Simulation summary

LDA+SOC gives BaSr<sub>2</sub>Pt<sub>3</sub>Sb<sub>3</sub> (space group R32, no. 155) (remark: doubtful: it includes the strain energy of another functional's geometry) an energy of mixing from BaPtSb and SrPtSb in the P-6m2 structure of 11.53 meV/atom.